At the DFT-PBEsol level, tetragonal In2AlP3 [I-4m2, tetragonal] shows a lattice parameter along the a axis of 4.056 Å and a lattice parameter c of 17.22 Å.
According to SCAN, trigonal Al6As5P [P31m, trigonal] (remark: doubtful: it includes the strain energy of another functional's geometry) has a formation enthalpy of -0.62 eV/atom.
According to DFT (LDA), the (11-20) surface of wurtzite SiGe [P63mc] (7.8 Å film, hydrogen-capped) has an electron affinity (EA) of 3.32 eV.
According to r2SCAN+D3(BJ), a 2D slab of monoclinic BiSb5Te9 [Cm, monoclinic] (1-layer-thick film) has a formation enthalpy of -0.09 eV/atom.
According to MACE-MPA-0 (machine-learned potential), a 2D slab of Si2GeP3 has a mixing energy relative to isostructural GeP and SiP sheets of -2.515 meV/atom.
At the DFT-PBE level, tetragonal CdHgTe2 [P-4m2, tetragonal] shows a frequency of the highest optical mode at Γ in the computed cell of 135.1 cm-1 and a ΔH_mix relative to HgTe (F-43m) and CdTe (F-43m) of 4.477 meV/atom.
According to rSCAN, the (0001) surface of A-type Lu2O3 [P-3m1] (17.2 Å film) has an ionization potential (IP) of 6.80 eV.
According to DFT-PBE, orthorhombic SnHf2SiO8 [Pmmm, orthorhombic] has an effective mass of electrons of 0.38 m0.
According to PBEsol+D3, SbI3ClF7 [P1] has an effective mass of electrons of 3.10 m0.
At the RPBE level, the (10-10) hexagonal tungsten mononitride surface [P63mc, hexagonal] (slab thickness = 10.0 Å) shows an electron work function of 4.66 eV. As measured, WN (phase not stated) has a work function of 5 eV.
At the DFT-r2SCAN level, monoclinic Sn3SiO8 [C2, monoclinic] shows a theoretical density of 5.543 g/cc, a nearest-neighbor distance averaged over all atoms of 1.892 Å, a lattice parameter along the a axis of 5.690 Å, a unit-cell edge length b of 5.679 Å, a lattice parameter c of 9.500 Å and an interaxial angle β in the conventional cell of 90.99 deg.
According to rSCAN, neutral antisite Al on the B sublattice in rhombohedral AlBAsSb [R3m, rhombohedral] (28 atoms per supercell) has a density of states within about 0.4 eV of the Fermi energy of 0.125 states/eV per atom.
According to rVV10, a neutral Te vacancy (next to 3 As) in Ge2As2Te5 [P-3m1] (36-atom cell, from the pure elements) has an E_f of 1.59 eV.
According to PBEsol+D3, the (0001) beta-silicon nitride surface [P63/m, hexagonal] (slab thickness = 5.9 Å) has an ionization potential (IP) of 6.10 eV.
At the DFT-PBE level, the (010) brookite titanium dioxide surface (slab thickness = 13.9 Å) shows a nearest-neighbor distance averaged over all atoms of 1.880 Å, a slab thickness d between the centres of the outermost atoms of 13.51 Å and a shortest interatomic distance of 1.794 Å.
According to HSE06@PBE, the (110) cubic zinc telluride surface (slab thickness = 6.6 Å) has an electron affinity (EA) of 3.35 eV. Experimentally, ZnTe (cubic, F-43m) has an electron affinity of 3.53 eV (298 K).
At the SevenNet-l3i5 (machine-learned potential) level, rhombohedral NaLiTaNbO6 [R3, rhombohedral] shows a Voigt–Reuss–Hill shear modulus of 47.20 GPa, a Hill-averaged Young's modulus of 120.3 GPa, an elastic constant C11 of 164.4 GPa, an elastic constant C12 of 45.96 GPa, an elastic constant C13 of 49.90 GPa and an elastic constant C33 of 179.7 GPa.
According to DFT-PBE, rock-salt potassium hydride has a Voigt–Reuss–Hill shear modulus of 10.94 GPa, a Hill-averaged Young's modulus of 26.20 GPa, an elastic constant C11 of 30.22 GPa, an elastic constant C12 of 6.56 GPa, an elastic constant C44 of 10.38 GPa and a VRH Poisson's ratio of 0.198.
At the optB88-vdW level, cubic Cu2AgSn [Fm-3m, cubic] shows a density of states within about 0.4 eV of the Fermi energy of 0.220 states/eV per atom.
According to DFT-r2SCAN, In replacing Al in cubic MoRu2Al [Fm-3m, cubic] (on 1 of 8 sublattice sites) has a density of states within about 0.4 eV of the Fermi energy of 0.759 states/eV per atom.
According to PBE+D3, the (11-20) hexagonal CuBi surface [P63/mmc, hexagonal] (slab thickness = 4.3 Å) has a γ_surf of 0.80 J/m2.
According to RPBE, Se replacing Br in orthorhombic Li4Cl3Br [Cmmm, orthorhombic] (on 1 of 4 sublattice sites) (remark: doubtful) has a net μ_spin per cell of 0.332 Bohr magnetons and a largest local magnetic moment (spin contribution) of 0.151 Bohr magnetons.
According to rev-vdW-DF2, a sheet of WMoTe4 [Pmmn] (1 layer) has a nearest-neighbor distance averaged over all atoms of 2.730 Å, a distance between the outermost atomic planes of 3.635 Å, a lattice parameter along the a axis of 3.532 Å and a unit-cell edge length b of 6.118 Å.
At the DFT-PBE level, B19 TiPt [Pmma] (remark: doubtful: it includes the strain energy of another functional's geometry) shows a formation enthalpy of -0.91 eV/atom.
At the optB86b-vdW level, the (100) monoclinic Sc4AlN5 surface [C2/m, monoclinic] (slab thickness = 18.0 Å) (remark: doubtful: it includes the strain energy of another functional's geometry) shows a γ_surf of 3.82 J/m2.
According to DFT-PBEsol, the (11-20) surface of SbAs [R3m] (6.1 Å film) has a γ_surf of 0.56 J/m2.
At the DFT-PBE level, orthorhombic PbSi3C2Ge2 [Cmm2, orthorhombic] shows a formation enthalpy of 0.45 eV/atom.
According to DFT-PBEsol, a neutral O-site vacancy in tetragonal zirconia (24 atoms per supercell) has a maximum host-atom displacement of 0.086 Å.
According to DFT-PBEsol, the (010) monoclinic PtNiCu2 surface [Cm, monoclinic] (slab thickness = 7.9 Å) has a γ_surf of 2.18 J/m2.
According to PBE+D3(BJ), Sb2Se2Te [R-3m] has a lattice parameter along the a axis of 4.110 Å and a lattice parameter c of 28.59 Å. In the lab, Sb2Se2Te (R-3m) shows a = 4.105 Å (tetradymite type).
According to PET-MAD-S 1.6 (machine-learned potential), orthorhombic Ti2HfCN2 [Immm, orthorhombic] has a Voigt–Reuss–Hill shear modulus of 164.4 GPa, a Hill-averaged Young's modulus of 403.2 GPa, a VRH Poisson's ratio of 0.226, a longitudinal wave velocity of the polycrystalline aggregate of 7.499 km/s, a transverse wave speed c_T in a polycrystalline solid of 4.461 km/s and a Debye temperature Θ_D from the average sound velocity of 671.0 K.
At the rSCAN level, trigonal Ge2BiAsTe5 [P3m1, trigonal] shows a theoretical width of the largest electronic gap close to E_F of 0.305 eV and a theoretical electronic gap between occupied and empty levels of 0.305 eV.